Calculated properties

Crystal, Symmetry, Case, Functional, Remark, ²⁷Al Fermi contact coupling A_iso [MHz], ²⁷Al dipolar hyperfine coupling b (A∥ = a_iso + 2b) [MHz]
w-AlN, -, "C–vacancy complex (C_N–V_N), charge +3, spin 1/2, about Cs symmetry, nucleus: Al with 4 N at 1.88 to 1.92 Å, 4.82 Å from the atom with the most spin, mean of 2 alike", HSE06, the isotropic part lacks core polarization, 4.94, 1.61
α-Al2O3, R-3c, "Mg on Al's site, charge 0, spin 1/2, about C1 symmetry, nucleus: Al with 6 O at 1.85 to 1.95 Å, 1.94 Å from the atom with the most spin", DD-PBE0 on HSE06 geometries, the isotropic part lacks core polarization, -15.4, 1.02